r2SCAN+rVV10 gives Ra2SbCl (space group R-3m, rhombohedral) a valence-band separation Ev1 − Ev2 of 0.00 eV.